B3NP2 [Imm2]; PBEsol; mean atomic volume 9.5 Å³/atom
Zr2S2SeTe [P3m1]; LDA; mean atomic volume 23.3 Å³/atom
In2GaTe3 [P-3m1], (0001) plane strained biaxially by +2%, remaining dimensions unchanged; vdW-DF2; density of electronic states g(E) within roughly 0.2 eV on either side of the Fermi level 0.513 states/eV per atom; mean in-plane stress σ_∥ (positive = tensile) 1.148 GPa
La2AuGe [Fm-3m], on the lattice of La2ZnGe; AM05; density of electronic states g(E) within roughly 0.2 eV on either side of the Fermi level 1.088 states/eV per atom; average band velocity magnitude at E_F 2.631 10⁵ m/s